First-principles data

GGA-PBE gives TaWMo2P4 (No. 25) a mean atomic volume of 15 Å³ per atom.
GGA-PBEsol gives nordenskiöldine (CaB2SnO6) (P = 3 GPa) a (V − V_0)/V_0 of -2.381 %.
PET-MAD-S 1.6 (machine-learned potential) predicts that TiTaAl6 (No. 65) has a compression modulus of 112 GPa.
GGA-PBEsol gives NbTi3Si8 (No. 25) (uniaxial strain ∥ [100]: -1%) a total energy per atom referenced to zero strain of 1.075 meV atom⁻¹ and a uniaxial stress σ (positive in tension) of -2.305 GPa.
optB86b-vdW+U gives KNaCr2Se4 (No. 12) (collinear AFM, moments changing sign from one (001) plane to the next) a maximum site-projected spin moment of 3.258 μB.
GGA-PBE gives K2TaNbO6 (No. 99) ((001) in-plane biaxial strain of -0.8%) (remark: doubtful) a CBM effective mass of 0.42 m₀.
LDA+U predicts that a 2D sheet of CdSnBr6 (constrained to the ZnSnBr6 lattice) has an electron affinity χ of 5.1 eV.
GGA-PBEsol predicts that HfMo2N3 (No. 164) has a ΔE_f of -0.8 eV per atom.